Computed values

* Nb5IrGa2 intermetallic [I4/mmm, No. 139]: r2SCAN enthalpy of formation -0.24 eV atom⁻¹
* Ga3BN3P [Cm, No. 8], at the lattice parameters of Al3BN3P: HSE06 theoretical smallest valence-to-conduction band gap at the same k-point 0.811 eV
* Nb2GeSe2 [R-3m, No. 166]: rev-vdW-DF2 DOS within ~0.2 eV of EF 0.571 states/eV per atom
* GaAlS3 [Cmc21], -2.25% biaxial strain in the (010) plane: HSE06+D3 mean atomic volume 19.1 Å^3/atom
* Rb2KI3Br6 [C2/m, No. 12]: LDA CBM effective mass 0.68 m_e
* CoNi3 intermetallic [Pmmn, No. 59]: PBEsol net magnetization 0.95 μ_B/atom; vs measured: Co0.25Ni0.75 (alloy, fcc, Fm-3m): saturation moment per atom = 0.876 μB (298 K)
* In3LaAs2 [P-3m1]: M06-SX theoretical band gap 0.00 eV
* Pd4CuAgSn2 intermetallic [P4/nmm, No. 129], pressurized to 16 GPa: r2SCAN DOS within ~0.4 eV of EF 0.350 states/eV per atom